DFT results

Crystal, Space group, Theory, Result
CaNbO₆V, "P3̄1c, trigonal", r2SCAN, number of 4d electrons per niobium atom in filled states 2.5; VBM-referenced center of mass of the occupied Nb 4d partial DOS -3.51 eV; number of 3d electrons per vanadium atom in filled states 2.8; VBM-referenced center of mass of the occupied V 3d partial DOS -3.46 eV; number of 2p electrons per oxygen atom in filled states 4.9; VBM-referenced center of mass of the occupied O 2p partial DOS -1.99 eV
Al₉Ga₂La₃, "Immm, orthorhombic", r2SCAN, absorptive part of the interband relative permittivity at 0.5 eV 94; absorptive part of the interband relative permittivity at 0.75 eV 71; absorptive part of the interband relative permittivity at 1 eV 56; absorptive part of the interband relative permittivity at 1.25 eV 42; absorptive part of the interband relative permittivity at 1.5 eV 34; absorptive part of the interband relative permittivity at 2 eV 29